Calculated properties

Within PET-MAD, the (110) Zn<sub>2</sub>CuPd surface in Fm-3m is found to have an energy of the H<sub>2</sub> dissociation transition state, optimised and evaluated with a machine-learned interatomic potential of 0.40 eV and a MLIP energy of adjacent coadsorbed H<sub>2</sub> fragments (MLIP-relaxed structures) of -0.48 eV.
Within PET-MAD, the (10-14) ThYP<sub>2</sub> surface in R-3m is found to have an energy of the H<sub>2</sub> dissociation transition state, optimised and evaluated with a machine-learned interatomic potential of 0.82 eV and a MLIP energy of adjacent coadsorbed H<sub>2</sub> fragments (MLIP-relaxed structures) of 0.36 eV.
the (010) NiLaGe<sub>2</sub> surface in Cmcm was studied in PET-MAD, where its energy of the H<sub>2</sub> dissociation transition state, optimised and evaluated with a machine-learned interatomic potential equals 0.31 eV and its MLIP energy of adjacent coadsorbed H<sub>2</sub> fragments (MLIP-relaxed structures) equals -0.49 eV.